First-principles data

SrPtGa3 (space group Cmcm, #63), (100) face, 12.6 Å slab
functional: r2SCAN+SOC
remark: doubtful
density of electronic states g(E) within roughly 0.2 eV on either side of the Fermi level: 0.353 states/eV per atom

ordered W0.5Mo0.5Si0.5Ge1.5 (space group Cm, #8), (010) face, 8.2 Å slab
functional: PBEsol
E_surf: 2.36 J m⁻²

Ir7SbSi10 (space group Pm, #6), middle pair
functional: r2SCAN
minimum Sb–Sb separation: 3.694 Å

MgZn2O3 (space group P3m1, #156), gallium substitutional on zinc (site 4 of 4), substituted fraction x = 1/16
functional: r2SCAN+rVV10
remark: doubtful
substitution energy E_sub: 0.06 eV

Al5N4As (space group Cm, #8)
functional: HISS
density of electronic states g(E) within roughly 0.4 eV on either side of the Fermi level: 0.044 states/eV per atom

La2Sb (space group P4/nmm, #129), neutral lanthanum vacancy (5-fold site), supercell of 24 atoms, under lanthanum-rich conditions
functional: LDA
remark: doubtful: it includes the strain energy of another functional's geometry
defect formation energy: 2.55 eV

BaNi4O8 (space group R-3m)
functional: HSE06
density of electronic states g(E) within roughly 0.4 eV on either side of the Fermi level: 0.020 states/eV per atom
near-EF spin polarization: 2.70 %

potassium chloroaurate (KAuCl4) (space group P21/c, #14), (001) face, 6.0 Å slab
functional: HSE06
computed minimum direct energy gap: 3.145 eV

MgPt2Al (space group P4/mmm)
functional: PBEsol
elastic Debye temperature θD: 318.4 K

ZrNiGe (space group P4/nmm, #129), (100) face, 13.3 Å slab
functional: HSEsol
density of electronic states g(E) within roughly 0.2 eV on either side of the Fermi level: 0.508 states/eV per atom

Ti3Ru2Sn3 (space group P-62m, #189), (10-10) face, 18.8 Å slab
functional: HSE06
remark: doubtful: it includes the strain energy of another functional's geometry
E_surf: 1.82 J m⁻²

CsIF (space group I4/mmm, #139), (110) face, 12.3 Å slab
functional: HSE12
remark: doubtful: it includes the strain energy of another functional's geometry
E_surf: 0.05 J m⁻²